gas-phase dissociative electron attachment e⁻ + Ga(OMe)3 → Ga(OMe)2 + OCH3⁻; ωB97M-V//ωB97X-D3(BJ) (remark: not checked against measurements); minimum energy thermochemically required for the reaction at 0 K: 2.18 eV
vanadium trialuminide in I4/mmm, tetragonal, cleavage fracture on (001) planes, Strukturbericht D0_22; r2SCAN meta-GGA (remark: this method missed its lab check; r2SCAN probably overstates the clean faces' magnetism; leaves out plastic flow and lattice trapping); lowest mode-I Griffith critical stress intensity KG among all crack-front directions: 1.09 MPa m^0.5; ideally brittle (Griffith) mode I toughness, maximised over crack front orientation: 1.10 MPa m^0.5
BuNH2 adsorbed on dried amorphous SiO2, with strained, exposed Si and 1.4 free OH per nm², coverage 0.69 per nm², intact; r²SCAN+rVV10 (remark: one small patch, and a learned potential made the glass; the surface is metastable, as it has a lower form); substrate deformation energy E_def,sub: 1.02 eV; E(adsorbate in adsorbed geometry) − E(relaxed free adsorbate): 0.09 eV; adsorbate-surface interaction energy E_int at the adsorbed geometry: -3.23 eV; dispersion component of the adsorption energy from the nonlocal correlation functional: -0.38 eV
gas-phase reaction BH2OH → BH2O + H; a collision-limit estimate on ωB97M-V//PBE0-D3(BJ) with Lindemann falloff (remark: not checked against measurements); upper bound on the rate constant as log10(k/s⁻¹), 300 °C, 100 Pa N2: -24.1
aluminum arsenide, substitutional N impurity at the As site (N_As), charge q = 0, n_def = 1×10²⁰ cm⁻³; HSE06 (partly with r²SCAN force constants) + T-matrix and Boltzmann transport (remark: the same calculation in r2SCAN missed its lab check); mean phonon-defect scattering rate at 0.5 THz (mass perturbation only): 0.010 ns⁻¹; mean phonon-defect scattering rate at 1 THz (mass perturbation only): 0.16 ns⁻¹; mean phonon-defect scattering rate at 1.5 THz (mass perturbation only): 0.85 ns⁻¹; mean phonon-defect scattering rate at 2 THz (mass perturbation only): 2.9 ns⁻¹; mean phonon-defect scattering rate at 3 THz (mass perturbation only): 20 ns⁻¹; mean phonon-defect scattering rate at 4 THz (mass perturbation only): 61 ns⁻¹
amorphous Al2O3 bearing 7.2 OH groups per square nanometer, C atom (in a molecule with no bond to the surface; bonded to H and 2 C; one of 2 alike) of intact adsorbed pyrrole, adsorbed at an areal density of 0.90/nm²; HSE06 ΔSCF on r²SCAN+rVV10 geometries (remark: one small patch, and a learned potential made the glass; the surface is metastable, as it has a lower form; a bond of the surface opens); binding energy Eb of the carbon 1s level with respect to the vacuum level of the surface without adsorbates (calibrated to one measured line): 289.16 eV
elementary step SiBr2I2* + * → SiBr2I* + I* on NbSi2(10-12) with Si termination; harmonic transition-state theory on RPBE//rev-vdW-DF2 (remark: the reactant is unbound in this method, so this means little); log10 of the forward rate constant in s⁻¹ at 200 °C: 12.4; log10 of the forward rate constant in s⁻¹ at 300 °C: 12.5; log10 of the forward rate constant in s⁻¹ at 400 °C: 12.5
Mg_Al in Al(111) (site depth 2.4 Å); r²SCAN+rVV10 on rescaled rev-vdW-DF2 geometries (remark: the same calculation in rev-vdW-DF2 missed its lab check on pure metals); substitution energy of Mg for Al relative to bulk Mg and bulk Al: 0.20 eV; energy of segregation from the corresponding site 4.7 Å deep to this site (negative if favorable): 0.01 eV
Ru2Al3 in I4/mmm, tetragonal, randomly located aluminum vacancy defects (V_Al), Al-site fraction 10%, overall site fraction 6.0/100; LDA on PBEsol geometries; g(EF), electronic density of states per atom at the Fermi level: 0.51 states/(eV atom)
the reaction TaBr5(g) + 2 SiCl4(g) + 13/2 H2(g) → TaSi2(s) + 5 HBr(g) + 8 HCl(g); rev-vdW-DF2 (remark: this method missed its lab check, putting depositions too far uphill); reaction energy from total electronic energies: 8.44 eV; free energy of reaction, ΔGr, at 200 °C and a partial pressure of 1 bar for each gas: 5.71 eV; free energy of reaction, ΔGr, at 300 °C and a partial pressure of 1 bar for each gas: 5.15 eV; free energy of reaction, ΔGr, at 400 °C and a partial pressure of 1 bar for each gas: 4.60 eV
reaction Ir(EtCp)(cod)* + O* → Ir(cyclo[C(CHCH3)CHCHCHCH])(cod)* + OH* on Ir(111), cod: 1,5-cyclooctadiene; r²SCAN+rVV10//rev-vdW-DF2 (remark: the same calculation in rev-vdW-DF2 missed its lab check); E_act vs. separately adsorbed reactants: 1.37 eV
the Sc adatom on Sc/Si-terminated CrB-type ScSi(001), ideal cut; RPBE + transition-state theory with r²SCAN vibrations (remark: the same calculation in r2SCAN missed its lab check on pure metals' adatoms; uses lower magnetic states in which it wasn't relaxed); log10 of the in-plane defect diffusivity perpendicular to [100] in cm²/s at 300 °C: -16.0; decimal logarithm of the thickness-weighted surface mass diffusivity δD in cm³/s at 100 °C, across [100], in the stoichiometric crystal: -50.8; decimal logarithm of the thickness-weighted surface mass diffusivity δD in cm³/s at 300 °C, across [100], in the stoichiometric crystal: -36.2; decimal logarithm of the thickness-weighted surface mass diffusivity δD in cm³/s at 400 °C, across [100], in the stoichiometric crystal: -32.2
aluminum nitride in P6_3mc, hexagonal, wurtzite, [0001] tension at a fixed hydrostatic pressure of 4 GPa, other stress components relaxed, stress and strain relative to the hydrostatic state; r2SCAN meta-GGA; volumetric strain at a tensile strain of 1%: 0.6 %; volumetric strain at a tensile strain of 2.5%: 1.5 %; volumetric strain at a tensile strain of 5%: 3.2 %; volumetric strain at a tensile strain of 7.5%: 5.1 %; volumetric strain at a tensile strain of 10%: 7.1 %; volumetric strain at a tensile strain of 12.5%: 9.2 %
the gas-phase dissociative electron attachment e⁻ + HfF4(NCMe) → HfF3(NCMe) + F⁻, NCMe: acetonitrile; ωB97M-V//ωB97X-D3(BJ) (remark: not checked against measurements); minimum energy thermochemically required for the reaction at 0 K: 3.25 eV
CO2(a) → CO(a) + O(a) on the Si-terminated (112) face of the tetragonal polymorph of MoSi2; harmonic transition-state theory on rev-vdW-DF2 (remark: this method missed its lab check on barriers); log10 of the forward rate constant in s⁻¹ at 200 °C: 6.7; log10 of the forward rate constant in s⁻¹ at 300 °C: 8.0; log10 of the forward rate constant in s⁻¹ at 400 °C: 8.9; log10 of the backward rate constant in site⁻¹ s⁻¹ at 300 °C and unit coverages: 6.7; log10 of the probability of reaction per surface impingement from the gas at 300 °C: -1.4
Ru in P63/mmc, Ni on Ru's site at the top of the slip by 1/3[1-100] on (0001); r2SCAN meta-GGA; Q_Bader(Ni), site nearest the fault plane: 0.01 e; d_min(Ni–X) at the site nearest the fault plane, X = any neighboring atom: 2.593 Å; Q_Bader(Ni), far from the fault: 0.02 e; Ni nearest-neighbour distance far from the fault plane: 2.63 Å; defect relaxation volume away from the fault, in the bulk-like region: -2.4 Å3
amorphous multicomponent oxide with In, Ga and Zn cations in a mole ratio of 2:2:1, In atom (bonded to 6 O at 2.05 to 2.55 Å), quenched, defect-free, sample ID 3; LAK on r²SCAN geometries (remark: such values missed their lab check, which had only other elements; a learned potential made the glass); ¹¹⁵In quadrupolar coupling constant C_Q: -251 MHz
aqueous cleavage of the Si-O bond of Si(OSi(OH)3)F2-OSi(OH)3 (a cluster model of SiO2) by F⁻, 3 additional explicit H₂O, etchant at 1 mol L⁻¹, associative reaction path; ωB97M-V/SMD//B3LYP-D4 (remark: this method missed its lab check); Gibbs free energy barrier at 25 °C (largest rise from the reactants or any preceding minimum): 48.1 kJ/mol; common logarithm of the transition-state theory (TST) rate per bond per second in 1 molar etchant at 25 °C: 4.4; decimal logarithm of the second-order Eyring rate coefficient per bond in dm³ mol⁻¹ s⁻¹ at 25 °C and infinite dilution: 7.0
aqueous conversion of [Zn(CHO2)(H2O)5]⁺ (octahedral, singlet, ligand bound by 1 carboxyl O) to [Zn(CHO2)(H2O)3]⁺ (trigonal bipyramidal, singlet, ligand bound by 2 carboxyl O), balanced by liquid water; ligand, in any protonation state: formate; ωB97M-V/SMD//B3LYP-D4 with no outer waters (remark: not checked against measurements); ΔG° at 25 °C: 10.2 kJ/mol
β-Si3N4(0001) with OH and NH coverages of 6.0 and 6.0 nm⁻², etch step (*N)SiF3 + HCl(g) → *NH + SiClF3(g) (HCl breaking the last Si-N back bond; once the site has reacted with 2 HF), lateral cell size: 1.50 nm²; RPBE//r²SCAN+rVV10 (remark: not checked against measurements; the reference surface relaxed to a lower form; the surface is metastable, as it has a lower form); ΔE_ads prior to reaction (< 0 when bound): -0.10 eV; energy of reaction for infinitely separated reactants and products: -0.72 eV; ΔE (separated reactants → adsorbed products): -0.57 eV; desorption energy E_des of the volatile product: -0.15 eV
AlMe2Cl adsorbed on bare monoclinic ZrO2(-111), intact molecule, surface coverage 0.75 nm^-2; RPA@PBEsol//r²SCAN+rVV10 (remark: not checked against measurements; counts from the monomer, though the vapour can be largely dimers); adsorption energy (negative if bound): -2.58 eV
MoF4(NCO)⁻ formation by electron attachment to gas-phase MoF5(NCO) with loss of a neutral fluorine atom; PBE0-D3(BJ)//ωB97X-D3(BJ) (remark: not checked against measurements); minimum energy thermochemically required for the reaction at 0 K: 0.02 eV
bare m-HfO2(-111) surface, surface O atom (bonded to 3 Hf, and to Zn of the adsorbate; 0.6 Å below the adsorbate-free surface's top heavy atom) beside intact adsorbed ZnEt2, adsorbed at an areal density of 0.76/nm²; HSE06 ΔSCF on r²SCAN+rVV10 geometries (remark: its lab check passed, but had no case like this); binding energy Eb of the oxygen 1s level with respect to the vacuum level of the surface without adsorbates (calibrated to one measured line): 535.15 eV; O 1s BE shift from the substrate signal: -0.33 eV
TaF3/ε-TaN(10-11) (N-terminated surface); rev-vdW-DF2 (remark: this method missed its lab check on binding energies); ΔG_ads (harmonic approximation, 200 °C, 10 Pa): -3.48 eV; ΔG_ads (harmonic approximation, 300 °C, 10 Pa): -3.20 eV; ΔG_ads (harmonic approximation, 400 °C, 10 Pa): -2.93 eV